{"compound": "interstitial O in amorphous InGaZnO4 of low density (4.75 g/cm³)", "system": "at a site where it rests at charge 0 as a peroxide ion, with O bonded to Ga at 1.89 Å, In at 2.15 Å, and O bonded to Zn at 2.05 Å, In at 2.22 Å", "method": "HSE06 (relaxed in HSE06)", "remark": "a learned potential made the glass; not checked against measurements, and a related check on crystals missed; the RPA puts such levels lower in energy; one site in one model; includes a lasting rearrangement of the glass", "transition level (-2/0) below Ec [eV]": 1.28}